Computed values

| formula | system | theory | remark | result |
|---|---|---|---|---|
| amorphous In-Ga-Zn oxide (In:Ga:Zn = 1:1:4) | O atom (bonded to 1 In, 1 Ga and 1 Zn; 3.11 Å from the defect) at interstitial H (charge -1; as H on metal; nearest metals Zn at 1.6 Å, Zn at 1.7 Å, Ga at 3.0 Å, Ga at 3.1 Å and Zn at 3.6 Å) | LAK on r2SCAN geometries | such values missed their lab check; a learned potential made the glass; usually not the lowest form at this charge | ¹⁷O NMR quadrupolar coupling parameter C_Q 5.30 MHz |
| the reaction 2 Ni(PF3)4(g) + 27 Al(CH3)3(g) + 57/2 H2(g) → Ni2Al3(s) + 24 Al(CH3)2F(g) + 33 CH4(g) + 8 PH3(g) | - | CCSD(T) with measured sublimation enthalpies and rev-vdW-DF2's formation energy of the solid | - | enthalpy of reaction at 298 K -43.27 eV |